Calculated properties

[HSE06@PBE] Si2CO6 [C2], at 4 GPa: computed band gap = 8.7 eV
[PBEsol] Co3NiSi2 [Amm2], on the lattice of Co3NiAl2: mean distance to the nearest neighbour = 2.325 Å, mean distance from the Si site to its 14 nearest neighbours = 2.598 Å
[r2SCAN] β-pyrochlore Os2CsO6, at 6 GPa: lattice constant a = 10.03 Å, density = 8.034 g/cm³, mean distance to the nearest neighbour = 2.025 Å, shortest distance from Os to its first shell of neighbours = 1.891 Å, longest distance from Os to its first shell of neighbours = 1.891 Å, change in volume = -3.655 % [experiment: Os2CsO6 (β-pyrochlore, Fd-3m) at ambient pressure: a = 10.149 Å]
[PBE] Ga4AsPSb2 [Pm]: volume = 26 Å³ per atom